PtS2, freestanding sheet by HSE06@PBE => conduction band minimum below the vacuum level 4.32 eV
Hf3SSe5 (Cm), freestanding sheet, 2 layers by rev-vdW-DF2 => conduction band minimum below the vacuum level 5.16 eV
zinc-blende GeSn(110) slab, 8.8 Å film, hydrogen-capped by optB88-vdW => conduction band minimum below the vacuum level 4.18 eV
zinc-blende AlP(110) slab (F-43m), 13.6 Å film by HSE06@PBE => conduction band minimum below the vacuum level 4.38 eV
AsI3 (P-31m), freestanding sheet, 1 layer by LDA => conduction band minimum below the vacuum level 4.22 eV
PbSeSnTe(11-20) slab (R3m), 6.6 Å film by HSE06@PBE => conduction band minimum below the vacuum level 3.91 eV
InAl4P3As2 (R3m), (11-20) surface, 4.0 Å film by r²SCAN+rVV10 => conduction band minimum below the vacuum level 3.66 eV
antifluorite Mg2Ge (Fm-3m), (311) surface, 17.3 Å film by r2SCAN => conduction band minimum below the vacuum level 3.70 eV
thortveitite (O7Sc2Si2) (C2/m), (110) facet, 10.2 Å film by PBEsol => conduction band minimum below the vacuum level 3.03 eV
Ge2SnTe3(010) slab (Cm), 4.3 Å film by HSE06 => conduction band minimum below the vacuum level 3.90 eV
zinc-blende CSn(110) slab (F-43m), 7.1 Å film, hydrogen-capped by PBE => conduction band minimum below the vacuum level 2.26 eV
AsIn3P2(100) slab (I-4m2), 8.5 Å film by PBE => conduction band minimum below the vacuum level 4.07 eV
InScTe3 (Cm), freestanding sheet, 1 layer by PBE+D3(BJ) (remark: doubtful) => conduction band minimum below the vacuum level 4.73 eV
B2NP (R3m), (11-20) surface, 8.7 Å film by PBE => conduction band minimum below the vacuum level 4.60 eV
B1 AlN(001) slab, 14.2 Å film by PBEsol => conduction band minimum below the vacuum level 1.38 eV; vs measured: AlN (wurtzite, P63mc): electron affinity = 1.9 eV (298 K)
GaInSe2 (P6_3mc), freestanding sheet, 2 layers by PBE+D3(BJ) (remark: doubtful) => conduction band minimum below the vacuum level 4.72 eV
Mg3P2(0001) slab (P-3m1), 13.0 Å film by LAK => conduction band minimum below the vacuum level 1.67 eV
GeO4Si(010) slab (Cmmm), 15.5 Å film by LAK => conduction band minimum below the vacuum level 5.31 eV
CrMoO12W2 (Cm), freestanding sheet, 2 layers by rVV10 (remark: doubtful) => conduction band minimum below the vacuum level 6.98 eV
antifluorite Li2S(110) slab, 6.0 Å film by BLYP => conduction band minimum below the vacuum level 1.90 eV
O2Sn(0001) slab (P3_121), 8.3 Å film by r2SCAN => conduction band minimum below the vacuum level 5.47 eV; vs measured: O2Sn (P42/mnm): electron affinity = 4.8 eV
reidite (O4SiZr), (001) facet, 10.6 Å film by RPBE => conduction band minimum below the vacuum level 3.47 eV
3R-MoS2 (R3m), freestanding sheet, 2 layers by rSCAN (remark: doubtful) => conduction band minimum below the vacuum level 4.29 eV; vs measured: MoS2 (P63/mmc): electron affinity = 4 eV
As4Ga3In2Sb(11-20) slab (R3m), 6.3 Å film by r2SCAN => conduction band minimum below the vacuum level 4.54 eV